| Formula | Space group | System | Theory | MFA Curie temperature from force-theorem J_ij [K] |
|---|---|---|---|---|
| alpha-MnAs | - | transition: Curie | PBE force theorem, mean field | 675 |
| CuPdFe | Imm2, #44 | transition: Curie | PBE force theorem, mean field | 1162 |
| Zn2Co2Mn | P41212, #92 | transition: Curie | PBE force theorem, mean field | 1057 |
| Ni4FeLa | Cmmm, #65 | transition: Curie | PBE force theorem, mean field | 734 |
| CuFeF6 | P21/c | transition: Curie | PBE force theorem, mean field | 905 |
| PdMnLiGe | F-43m, #216 | transition: Curie | PBE force theorem, mean field | 941 |
| PtNiCo2 | P4/mmm, #123 | transition: Curie | PBE force theorem, mean field | 1300 |